First-principles data

B4C [Cm, #8], Ti interstitial (Ti_i) by r2SCAN (remark: the spin is unsure; a lower state may be missing) -> number of unpaired electrons in the +4 charge state 0.0, number of unpaired electrons in the +3 charge state 1, number of unpaired electrons in the +2 charge state 0.0, number of unpaired electrons in the +1 charge state 1, number of unpaired electrons in the -1 charge state 1, number of unpaired electrons in the -2 charge state 0.0
beta-Ga2O3 [C2/m], Fe on Ga's site, on the 4i site with 6 O neighbours at a mean 2.00 Å by r2SCAN -> number of unpaired electrons in the +2 charge state 3, number of unpaired electrons in the 0 charge state 5, number of unpaired electrons in the -1 charge state 4, m_loc(Fe), q = +2, PAW-sphere projection 2.52 μB, m_loc(Fe), q = 0, PAW-sphere projection 4.14 μB, m_loc(Fe), q = -1, PAW-sphere projection 3.62 μB
ordered PbZr0.5Ti0.5O3 [R3m, #160], substitutional Mo on the Ti site (Mo_Ti) by r2SCAN (remark: the spin is unsure) -> number of unpaired electrons in the +2 charge state 0.0, number of unpaired electrons in the +1 charge state 1, number of unpaired electrons in the 0 charge state 2, number of unpaired electrons in the -1 charge state 3, m_loc(Mo), q = +1, PAW-sphere projection 0.80 μB, m_loc(Mo), q = 0, PAW-sphere projection 1.57 μB
baddeleyite-type HfO2, substitutional Si on the Hf site (Si_Hf) by r2SCAN -> number of unpaired electrons in the +4 charge state 0.0, number of unpaired electrons in the +3 charge state 1, number of unpaired electrons in the +2 charge state 0.0, number of unpaired electrons in the +1 charge state 1, number of unpaired electrons in the 0 charge state 0.0, number of unpaired electrons in the -1 charge state 1
B-Ta2O5 [C2/c, #15], Na interstitial (Na_i) by r2SCAN (remark: a lower state may be missing) -> number of unpaired electrons in the +1 charge state 0.0, number of unpaired electrons in the 0 charge state 1
ordered Hf0.5Zr0.5O2 [Cmmm, #65], substitutional Cr on the Hf site (Cr_Hf) by r2SCAN -> number of unpaired electrons in the +2 charge state 0.0, number of unpaired electrons in the +1 charge state 1, number of unpaired electrons in the 0 charge state 2, number of unpaired electrons in the -1 charge state 3, number of unpaired electrons in the -2 charge state 4, number of unpaired electrons in the -3 charge state 5
ordered Sc0.125Al0.875N [Cm, #8], substitutional Sb on the Sc site (Sb_Sc), alloy with an ordered atomic arrangement by r2SCAN (remark: the spin is unsure) -> number of unpaired electrons in the +2 charge state 0.0, number of unpaired electrons in the +1 charge state 1, number of unpaired electrons in the 0 charge state 0.0, number of unpaired electrons in the -1 charge state 1, m_loc(Sb), q = +1, PAW-sphere projection 0.15 μB, m_loc(Sb), q = -1, PAW-sphere projection 0.16 μB
zinc-blende CdS [F-43m], interstitial Ta by r2SCAN (remark: the spin is unsure; a lower state may be missing) -> number of unpaired electrons in the +5 charge state 0.0, number of unpaired electrons in the +4 charge state 1, number of unpaired electrons in the +2 charge state 1, number of unpaired electrons in the +1 charge state 2, m_loc(Ta), q = +4, PAW-sphere projection 0.56 μB, m_loc(Ta), q = +2, PAW-sphere projection 0.65 μB
FeSi-type RuSi [P2_13, #198], Zn interstitial (Zn_i) by r2SCAN (remark: the spin is unsure; a lower state may be missing) -> number of unpaired electrons in the +2 charge state 0.0, number of unpaired electrons in the +1 charge state 1, m_loc(Zn), q = +1, PAW-sphere projection 0.00 μB
alpha-BeO, substitutional C on the O site (C_O) by r2SCAN (remark: the spin is unsure) -> number of unpaired electrons in the -1 charge state 1, number of unpaired electrons in the -2 charge state 0.0
wurtzite AlN [P6_3mc, #186], substitutional Si on the N site (Si_N) by r2SCAN (remark: the spin is unsure) -> number of unpaired electrons in the +5 charge state 0.0, number of unpaired electrons in the +3 charge state 2, number of unpaired electrons in the +1 charge state 2, number of unpaired electrons in the 0 charge state 1, number of unpaired electrons in the -1 charge state 0.0, m_loc(Si), q = +3, PAW-sphere projection 0.44 μB
alpha-Si3N4 [P31c, #159], substitutional Au on the Si site (Au_Si), substitutional on Wyckoff letter c (multiplicity 6), nitrogen coordination number 4, mean neighbour distance 1.74 Å by r2SCAN (remark: the spin is unsure) -> number of unpaired electrons in the +2 charge state 1, number of unpaired electrons in the 0 charge state 1, number of unpaired electrons in the -2 charge state 1, number of unpaired electrons in the -3 charge state 0.0, m_loc(Au), q = +2, PAW-sphere projection 0.20 μB, m_loc(Au), q = 0, PAW-sphere projection 0.27 μB
rutile MgF2 [P42/mnm], O on F's site by r2SCAN (remark: the spin is unsure) -> number of unpaired electrons in the +1 charge state 2, number of unpaired electrons in the 0 charge state 1, number of unpaired electrons in the -1 charge state 0.0, m_loc(O), q = +1, PAW-sphere projection 1.41 μB, m_loc(O), q = 0, PAW-sphere projection 0.74 μB
3C-SiC, substitutional Pt on the C site (Pt_C) by r2SCAN -> number of unpaired electrons in the +2 charge state 0.0, number of unpaired electrons in the +1 charge state 1, number of unpaired electrons in the 0 charge state 0.0, m_loc(Pt), q = +1, PAW-sphere projection 0.06 μB
sinoite (Si2ON2), substitutional Ni on the Si site (Ni_Si) by r2SCAN -> number of unpaired electrons in the -1 charge state 3, number of unpaired electrons in the -2 charge state 2, number of unpaired electrons in the -3 charge state 1, m_loc(Ni), q = -1, PAW-sphere projection 1.88 μB, m_loc(Ni), q = -2, PAW-sphere projection 1.59 μB, m_loc(Ni), q = -3, PAW-sphere projection 1.01 μB
cuprite Cu2O, substitutional P on the O site (P_O) by r2SCAN -> number of unpaired electrons in the 0 charge state 1, number of unpaired electrons in the -1 charge state 0.0, m_loc(P), q = 0, PAW-sphere projection 0.08 μB
CuAu-ordered GaAlAs2, substitutional bismuth on the aluminum site, chemically ordered alloy by r2SCAN -> number of unpaired electrons in the +2 charge state 0.0, number of unpaired electrons in the +1 charge state 1, number of unpaired electrons in the 0 charge state 0.0, m_loc(Bi), q = +1, PAW-sphere projection -0.01 μB
As2Se3 [C2/m, #12], substitutional Cu on the As site (Cu_As), 4i Wyckoff site, 6 Se neighbours, mean distance 2.68 Å by r2SCAN+rVV10 (remark: a lower state may be missing; the spin is unsure) -> number of unpaired electrons in the -4 charge state 0.0
α-SnO, Co interstitial (Co_i) by r2SCAN+rVV10 (remark: a lower state may be missing) -> number of unpaired electrons in the +1 charge state 2, m_loc(Co), q = +1, PAW-sphere projection 1.59 μB
cubic BAs [F-43m, #216], Al interstitial (Al_i) by r2SCAN (remark: a lower state may be missing; the spin is unsure) -> number of unpaired electrons in the +3 charge state 0.0, number of unpaired electrons in the +2 charge state 1, number of unpaired electrons in the +1 charge state 0.0, m_loc(Al), q = +2, PAW-sphere projection 0.13 μB
ceria (CeO2) [Fm-3m, #225], Mo interstitial (Mo_i) by r2SCAN (remark: the spin is unsure; a lower state may be missing) -> number of unpaired electrons in the +6 charge state 0.0, number of unpaired electrons in the +4 charge state 2, number of unpaired electrons in the +2 charge state 0.0, m_loc(Mo), q = +4, PAW-sphere projection 1.39 μB
Si2CN4 [Aea2, #41], substitutional Ga on the Si site (Ga_Si) by r2SCAN -> number of unpaired electrons in the 0 charge state 1, number of unpaired electrons in the -1 charge state 0.0
2H-MoSe2, substitutional Ti on the Mo site (Ti_Mo) by r2SCAN+rVV10 (remark: the spin is unsure) -> number of unpaired electrons in the -1 charge state 1, number of unpaired electrons in the -2 charge state 0.0, m_loc(Ti), q = -1, PAW-sphere projection 0.12 μB
2H-MoS2, substitutional Au on the Mo site (Au_Mo) by r2SCAN+rVV10 (remark: the spin is unsure; a lower state may be missing) -> number of unpaired electrons in the -2 charge state 1, m_loc(Au), q = -2, PAW-sphere projection 0.07 μB